DFT results

Within r²SCAN+U, trigonal Na2UF6 [P-31m, no. 162] (remark: the magnetic order is undecided) is found to have a magnetic moment per atom of 0.2 μB/atom.

Within DFT-HSE06, monoclinic HfO(OH)Cl [C2/m, no. 12] is found to have a magnetic moment per atom of 0.0 μB/atom.

defect chalcopyrite HgGa2S4 was studied in DFT-r2SCAN, where its magnetic moment per atom equals 0.0 μB/atom.

Within DFT-PBE, monoclinic TlNbCl6 [C2/c, no. 15] is found to have a magnetic moment per atom of 0.0 μB/atom.

Within PBE+U, monoclinic Fe4F13 [Cm, no. 8] is found to have a magnetic moment per atom of 0.1 μB/atom.

Within r²SCAN+U, triclinic CoRhF6 [P-1, no. 2] is found to have a magnetic moment per atom of 0.5 μB/atom.

Within DFT-r2SCAN, orthorhombic Cs2CoMnS4 [Imm2, no. 44] is found to have a magnetic moment per atom of 0.0 μB/atom.

monoclinic Mn3VPN5 [P2_1, no. 4] was studied in DFT-r2SCAN, where its magnetic moment per atom equals 0.0 μB/atom.

Within DFT-PBE, hexagonal ScFe6Sn6 [P6/mmm, no. 191] is found to have a magnetic moment per atom of 0.0 μB/atom.

trigonal Zr2TiS6 [P-31m, no. 162] was studied in r²SCAN+rVV10, where its magnetic moment per atom equals 0.0 μB/atom.

tetragonal NaTlMg2F6 [P4/mmm, no. 123] was studied in DFT-r2SCAN, where its magnetic moment per atom equals 0.0 μB/atom.

Within r²SCAN+rVV10, Hg2GeF6 [P-1] is found to have a magnetic moment per atom of 0.0 μB/atom.

monoclinic CoVO(PO4) [C2/c, no. 15] was studied in DFT-r2SCAN, where its magnetic moment per atom equals 0.1 μB/atom.

Sr2AsI [R-3m] was studied in r²SCAN+rVV10, where its magnetic moment per atom equals 0.0 μB/atom.

chlorothionite (K2Cu(SO4)Cl2) was studied in DFT-r2SCAN, where its magnetic moment per atom equals 0.0 μB/atom.

Within r²SCAN+U, tetragonal GaMoO(PO4)2 [P4cc, no. 103] (remark: the magnetic order is undecided) is found to have a magnetic moment per atom of 0.0 μB/atom.

hexagonal MgNiO3 [P6_322, no. 182] was studied in r²SCAN+U, where its magnetic moment per atom equals 0.0 μB/atom.

tetragonal CsCuCd2Se3 [P4_2/mmc, no. 131] was studied in DFT-HSE06, where its magnetic moment per atom equals 0.0 μB/atom.

rhombohedral Pb3EuCl8 [R-3m, no. 166] was studied in r²SCAN+rVV10 (remark: the magnetic order is undecided), where its magnetic moment per atom equals 0.6 μB/atom.

Within r²SCAN+rVV10, half-Heusler ScPdSb [F-43m, no. 216] is found to have a magnetic moment per atom of 0.0 μB/atom.

Within DFT-r2SCAN, orthorhombic Rh2Se3 [Pbcn, no. 60] is found to have a magnetic moment per atom of 0.0 μB/atom.

Within r²SCAN+D4, monoclinic Mo2SiSe6 [P2, no. 3] is found to have a magnetic moment per atom of 0.0 μB/atom.

tetragonal W4FeCoB4 [P4/m, no. 83] was studied in DFT-r2SCAN, where its magnetic moment per atom equals 0.0 μB/atom.

orthorhombic HgIBr [Cmc2_1, no. 36] was studied in optB86b-vdW, where its magnetic moment per atom equals 0.0 μB/atom.

tetragonal RbI [I4/mcm, no. 140] was studied in rev-vdW-DF2, where its magnetic moment per atom equals 0.0 μB/atom.

Within DFT-r2SCAN, hexagonal HoRhSn [P-62m, no. 189] (remark: 4f moments left out) is found to have a magnetic moment per atom of 0.0 μB/atom.

Within vdW-DF-cx, SrGe2Br6 [R3] is found to have a magnetic moment per atom of 0.0 μB/atom.

monoclinic Hg2SnF6 [C2/m, no. 12] was studied in DFT-PBE, where its magnetic moment per atom equals 0.0 μB/atom.

cubic Tl2SiF6 [Fm-3m, no. 225] was studied in r²SCAN+rVV10, where its magnetic moment per atom equals 0.0 μB/atom.

cubic LiReO4 [F-43m, no. 216] was studied in DFT-PBE, where its magnetic moment per atom equals 0.0 μB/atom.

CsPbF3 [R3c] was studied in r²SCAN+rVV10, where its magnetic moment per atom equals 0.0 μB/atom.

Th2Cu2ZnGe [Pmn21] was studied in DFT-r2SCAN, where its magnetic moment per atom equals 0.0 μB/atom.